DFT results

With HSE06 hybrid DFT, we obtain for monoclinic Na$_2$CdSiSe$_3$S in Cm an excess enthalpy over a mechanical mixture of I$\bar{4}$2m Na$_2$CdSiSe$_4$ and I$\bar{4}$2m Na$_2$CdSiS$_4$ of 0.835 meV atom⁻¹.